Calculated properties

r²SCAN+rVV10 run on GaN(0001), with three Cl for every four top Ga atoms, etch step *GaCl2 + HCl(g) → *GaCl2-Cl + H (on 1 N), where Cl is shared with Ga and Ga (HCl splitting its H-Cl bond), 1.05 nm² cell (remark: the polar slab has an unscreened field) finished: length of the newly formed Ga-Cl bond in the product = 2.34 Å